Calculated properties

We ran PBEsol ΔSCF on r²SCAN+rVV10 geometries on a surface Ru atom (bonded to 6 Al and 4 Ru, and to C of the adsorbate; 0.1 Å above the adsorbate-free surface's top heavy atom) beside intact adsorbed NiCp2 on clean RuAl(110) (coverage 1.00 per nm²) (remark: its lab check passed, but had no case like this; partly dissociated, with a bond stretched by over 18%) and found that its ΔBE(Ru 3d5/2) vs. the substrate peak is 0.11 eV.